DFT results

crystal  system  method  remark  gallium-71 quadrupolar coupling C_Q [MHz]
amorphous In-Ga mixed oxide with a molar In-to-Ga ratio of 3:1  Ga atom (bonded to 4 O; 3.67 Å from the defect) at interstitial H (charge -1; as H on metal; nearest metals Ga at 1.7 Å, In at 2.0 Å, Ga at 2.6 Å, In at 3.6 Å and Ga at 3.7 Å)  HSE06 on r2SCAN geometries  such values missed their lab check; a learned potential made the glass; usually not the lowest form at this charge  -20.9
amorphous In-Ga mixed oxide with a molar In-to-Ga ratio of 1:1  Ga atom (bonded to 4 O; 3.83 Å from the defect) at an O vacancy (charge 0; the missing O was bonded to 3 Ga; nearest metals Ga at 1.5 Å, Ga at 1.6 Å, Ga at 2.4 Å, In at 3.4 Å and Ga at 3.4 Å)  LAK on r2SCAN geometries  such values missed their lab check; a learned potential made the glass  13.6